First-principles data

Sc4P3N (Pm-3m, #221) by PET-OMat-S (machine-learned potential) (remark: doubtful: the cell and its end members may not have kept one structure) => mixing enthalpy with respect to Fm-3m ScN and Fm-3m ScP 257.9 meV per atom